First-principles data

the reaction Ni(CH3NC(CH3)NCH2)(Me-amd)* → Ni(Me-amd)* + CH3NC(CH3)NCH2* on Ni/Si-terminated NiSi(010) (axes b < a < c), Me-amd: N,N'-dimethylacetamidinate by optB88-vdW//rev-vdW-DF2 (remark: the same calculation in rev-vdW-DF2 missed its lab check; the surface itself rearranges; the path may rise further; only an estimate, as no saddle converged) => energy barrier for the surface reaction from the adsorbed initial state 0.06 eV
loss of one H atom from adsorbed CH2CH2NCH2 to the surface, forming CH2CHNCH2* and H*, on Al-terminated Ni2Al3(10-11) by optB88-vdW//rev-vdW-DF2 (remark: the same calculation in rev-vdW-DF2 missed its lab check) => energy barrier for the surface reaction from the adsorbed initial state 0.39 eV
reaction CH* → C* + H* on Al/Cu-terminated η2-CuAl(001) (axes b < c < a) by rev-vdW-DF2 (remark: this method missed its lab check) => energy barrier for the surface reaction from the adsorbed initial state 1.92 eV
reaction Ir(MeCp)(cod)* → Ir(cyclo[C(CH2)CHCHCHCH])(cod)* + H* on Ir(211) precovered with 5.5 H per nm², 1.82 nm² cell, cod: 1,5-cyclooctadiene by r²SCAN+rVV10//rev-vdW-DF2 (remark: the same calculation in rev-vdW-DF2 missed its lab check on clean surfaces' barriers; an adsorbate's ring lies on the surface, and has nearly left its metal; the barrier may be far too high, as the path may not begin at the reactant's lowest pose) => energy barrier for the surface reaction from the adsorbed initial state 0.68 eV
reaction Ni(cyclo[C(CHCH3)CHCHCHCH])* → Ni* + cyclo[C(CHCH3)CHCHCHCH]* on Ni-terminated δ-Ni2Si(100) (axes b < a < c) precovered with 15.3 Si per nm², periodic surface cell of 1.05 square nanometres by RPBE//rev-vdW-DF2 (remark: the saddle has no imaginary mode on a rigid slab; DFT didn't follow the whole path; the saddle is mainly another motion than the bond's breaking) => energy barrier for the surface reaction from the adsorbed initial state 0.94 eV, activation energy of the reverse reaction from the separately adsorbed products 0.89 eV
surface dissociation step CH3C(O)CHC(CH2)O* + * → CH2C(O)CHC(CH2)O* + H* on Al/Ru-terminated RuAl(110) by optB88-vdW//rev-vdW-DF2 (remark: the same calculation in rev-vdW-DF2 missed its lab check) => energy barrier for the surface reaction from the adsorbed initial state 0.53 eV
elementary step SiH4* → SiH3* + H* on O-covered Ru(10-15) with 8.9 preadsorbed O atoms per nm², periodic surface cell of 1.35 square nanometres by r²SCAN+rVV10//rev-vdW-DF2 (remark: the same calculation in rev-vdW-DF2 missed its lab check on clean surfaces' barriers; the layer rearranges into a higher form than its reference, and a lower one may exist; it may split as it lands; the search may have missed a lower arrangement of the layer; the saddle is mainly another motion than the bond's breaking) => energy barrier for the surface reaction from the adsorbed initial state 0.24 eV
surface dissociation step Hf(NH3)F2* + * → Hf(NH3)F* + F* on Hf/N-terminated HfN(100) by RPBE//rev-vdW-DF2 => energy barrier for the surface reaction from the adsorbed initial state 1.35 eV
the reaction Si3H8* → SiH3SiH2* + SiH3* on Co/Si-terminated CoSi(100) precovered with 4.3 PF3 per nm², 1.17 nm² cell by r²SCAN+rVV10//rev-vdW-DF2 (remark: the same calculation in rev-vdW-DF2 missed its lab check on clean surfaces' barriers; only an estimate, as no saddle converged; the slab's lower magnetic state isn't used) => energy barrier for the surface reaction from the adsorbed initial state 1.43 eV, activation energy of the reverse reaction from the separately adsorbed products 2.43 eV, transition-state energy referenced to the vapour-phase reactant 0.05 eV, change in transition-state energy from the clean surface, with both energies relative to the gas 3.57 eV
reaction Si3H8* → SiH3SiH2SiH2* + H* on Si-terminated PtSi(011) (axes b < a < c) precovered with 3.8 CH3 per nm², periodic surface cell of 1.58 square nanometres by r²SCAN+rVV10//rev-vdW-DF2 (remark: the same calculation in rev-vdW-DF2 missed its lab check on clean surfaces' barriers) => energy barrier for the surface reaction from the adsorbed initial state 0.30 eV, activation energy of the reverse reaction from the separately adsorbed products 1.92 eV, change in transition-state energy from the clean surface, with both energies relative to the gas 0.08 eV
the reaction Ni(CH2CHCH2)(Cp)* → Ni(CH2CCH2)(Cp)* + H* on Si-terminated NiSi2(111) precovered with 15.6 Ni per nm², 1.15 nm² cell by RPBE//rev-vdW-DF2 => energy barrier for the surface reaction from the adsorbed initial state 1.17 eV, transition-state energy referenced to the vapour-phase reactant 0.82 eV
MoO2F2(ads) → MoO2F(ads) + F(ads) on Mo(110) at a C2H5 precoverage of 3.6 nm⁻², periodic surface cell of 1.12 square nanometres by RPBE//rev-vdW-DF2 => energy barrier for the surface reaction from the adsorbed initial state 0.53 eV, transition-state energy referenced to the vapour-phase reactant -1.52 eV, change in transition-state energy from the clean surface, with both energies relative to the gas 0.51 eV
reaction TiCpCl3* → TiCl3* + (Cp)* on Al-terminated γ-TiAl(110) precovered with 19.0 Ti per nm², periodic surface cell of 1.37 square nanometres by rev-vdW-DF2 (remark: this method missed its lab check on clean surfaces' barriers; the surface itself rearranges; the layer rearranges into a lower form than its reference; an adsorbed state may be short-lived; it may split as it lands; the barrier may be far too high, as the path may not begin at the reactant's lowest pose; the path may rise further; only an estimate, as no saddle converged) => energy barrier for the surface reaction from the adsorbed initial state 0.78 eV
reaction Hf(CH3)2Cp2* → Hf(cyclo[CCHCHCHCH])(CH3)2(Cp)* + H* on Si-terminated HfSi(210) (axes b < c < a) by RPBE//rev-vdW-DF2 => energy barrier for the surface reaction from the adsorbed initial state 1.23 eV, transition-state energy referenced to the vapour-phase reactant 1.27 eV
reaction SiH3N(CH3)2* → N(CH3)2* + SiH3* on Si-terminated MnP-type RhSi(011) (axes b < a < c) precovered with 10.1 F per nm², periodic surface cell of 1.58 square nanometres by optB88-vdW//rev-vdW-DF2 (remark: the same calculation in rev-vdW-DF2 missed its lab check on clean surfaces' barriers; the surface itself rearranges; the layer rearranges into a lower form than its reference; it may split as it lands; the layer has a lower arrangement that the search missed; the barrier may be far too high, as the path may not begin at the reactant's lowest pose; counts from the reactant's rearranged layer; the top may be too high, as its layer is in a higher form than the reactant's; may include a further rebuilding of the surface; only an estimate, as no saddle converged; further bonds break past the saddle) => energy barrier for the surface reaction from the adsorbed initial state 0.31 eV
reaction SiH3CH3* → CH3* + SiH3* on Mo/Si-terminated tetragonal MoSi2(110) by rev-vdW-DF2 (remark: this method missed its lab check) => energy barrier for the surface reaction from the adsorbed initial state 1.11 eV, transition-state energy referenced to the vapour-phase reactant -0.26 eV
elementary step Si3H8* → SiH3SiHSiH3* + H* on the EtCp-precovered (3.4 per nm²) Si-terminated CoSi2(111) surface, periodic surface cell of 1.49 square nanometres by r²SCAN+rVV10//rev-vdW-DF2 (remark: the same calculation in rev-vdW-DF2 missed its lab check on clean surfaces' barriers; the layer has a lower arrangement that the search missed) => energy barrier for the surface reaction from the adsorbed initial state 2.06 eV, transition-state energy referenced to the vapour-phase reactant 1.63 eV
the reaction SiH2I2* → SiHI2* + H* on Si-terminated Mo3Si(110) precovered with 7.4 Br per nm², 1.35 nm² cell by r²SCAN+rVV10//rev-vdW-DF2 (remark: the same calculation in rev-vdW-DF2 missed its lab check on clean surfaces' barriers; the layer rearranges into a higher form than its reference, and a lower one may exist; only an estimate, as no saddle converged) => energy barrier for the surface reaction from the adsorbed initial state 0.93 eV
reaction cyclo[CH(Si)CHCHCHCH]* → (Cp)* + Si* on Si/Ti-terminated Ti5Si3(0001) by r²SCAN+rVV10//rev-vdW-DF2 (remark: the same calculation in rev-vdW-DF2 missed its lab check; run without spin, with rev-vdW-DF2's change with spin added; the program warned about an electronic state) => energy barrier for the surface reaction from the adsorbed initial state 0.08 eV
cleavage of HCN* into CN* + H* on a D0₂₃ ZrAl3(110) slab terminated by Al by r²SCAN+rVV10//rev-vdW-DF2 (remark: the same calculation in rev-vdW-DF2 missed its lab check) => energy barrier for the surface reaction from the adsorbed initial state 1.15 eV, transition-state energy referenced to the vapour-phase reactant -0.74 eV
loss of one O atom from adsorbed MoOI4 to the surface, forming MoI4* and O*, on Si-terminated Mo5Si3(110) by optB88-vdW//rev-vdW-DF2 (remark: the same calculation in rev-vdW-DF2 missed its lab check; the barrier may be far too high, as the path may not begin at the reactant's lowest pose) => energy barrier for the surface reaction from the adsorbed initial state 0.76 eV, transition-state energy referenced to the vapour-phase reactant -3.65 eV
elementary step SiHCl3* → SiCl3* + H* on TaSi2(10-12) (Si termination) with CH3O pre-adsorbed at 7.9 per nm², periodic surface cell of 1.53 square nanometres by r²SCAN+rVV10//rev-vdW-DF2 (remark: the same calculation in rev-vdW-DF2 missed its lab check on clean surfaces' barriers; the surface itself rearranges; the layer rearranges into a lower form than its reference; an adsorbed state may be short-lived; the layer has a lower arrangement that the search missed; counts from the reactant's rearranged layer; the search may have missed a lower arrangement of the layer; may include a further rebuilding of the surface; the barrier may be too low, as DFT didn't follow the whole path) => energy barrier for the surface reaction from the adsorbed initial state 0.68 eV
SiClF2* → SiF2* + Cl* elementary reaction on Si-terminated ZrSi2 ((021) facet, axes c < a < b) by optB88-vdW//rev-vdW-DF2 (remark: the same calculation in rev-vdW-DF2 missed its lab check) => energy barrier for the surface reaction from the adsorbed initial state 0.57 eV
transfer of one hydrogen atom from CH3OH* to the surface, leaving CH2OH*, on Rh(111) initially covered with 1.9 Cp rings/nm², periodic surface cell of 1.57 square nanometres by RPBE//rev-vdW-DF2 => energy barrier for the surface reaction from the adsorbed initial state 0.98 eV, activation energy of the reverse reaction from the separately adsorbed products 0.70 eV
Al(iPr-amd)(C2H5)* → Al(C2H5)* + iPr-amd* on NiAl(100) (Al-terminated), iPr-amd: N,N'-diisopropylacetamidinate by optB88-vdW//rev-vdW-DF2 (remark: the same calculation in rev-vdW-DF2 missed its lab check; DFT didn't follow the whole path) => energy barrier for the surface reaction from the adsorbed initial state 0.96 eV
the reaction Al(CH3CH(CH2)CH3)(Me-amd)* → Al(CH3CH(CH2)CH3)* + Me-amd* on Al/Cu-terminated θ-CuAl2(101), Me-amd: N,N'-dimethylacetamidinate by RPBE//rev-vdW-DF2 (remark: DFT didn't follow the whole path) => energy barrier for the surface reaction from the adsorbed initial state 0.77 eV
SiCl2I_ad → SiCl2_ad + I_ad on the (010) facet of ScSi terminated by both Sc and Si (axis lengths c < a < b) by r²SCAN+rVV10//rev-vdW-DF2 (remark: the same calculation in rev-vdW-DF2 missed its lab check; further bonds break past the saddle) => energy barrier for the surface reaction from the adsorbed initial state 0.14 eV
*Pt(C2H5)F5 → *Pt(C2H4)F5 + *H over Pt(111) by RPBE//rev-vdW-DF2 (remark: further bonds break past the saddle) => energy barrier for the surface reaction from the adsorbed initial state 1.36 eV
splitting of surface-bound Mo(NH3)(PF3)4 into surface-bound Mo(NH2)(PF3)4 and one hydrogen adatom on the (001) face of beta-Mo2N terminated by molybdenum and nitrogen by RPBE//rev-vdW-DF2 => energy barrier for the surface reaction from the adsorbed initial state 1.04 eV
reaction TaH3Cp2* → TaH3(Cp)* + (Cp)* on N-terminated ε-TaN(10-11) by optB88-vdW//rev-vdW-DF2 (remark: the same calculation in rev-vdW-DF2 missed its lab check; an adsorbate's ring lies on the surface, and has nearly left its metal; it probably has a faster way to split) => energy barrier for the surface reaction from the adsorbed initial state 0.52 eV
Si3H8* → SiH3SiHSiH3* + H* on Si-terminated NbSi2(10-12) with 13.7 Si/nm² preadsorbed, periodic surface cell of 1.53 square nanometres by r²SCAN+rVV10//rev-vdW-DF2 (remark: the same calculation in rev-vdW-DF2 missed its lab check on clean surfaces' barriers; the layer has a lower arrangement that the search missed) => energy barrier for the surface reaction from the adsorbed initial state 0.54 eV, activation energy of the reverse reaction from the separately adsorbed products 1.72 eV, transition-state energy referenced to the vapour-phase reactant -0.01 eV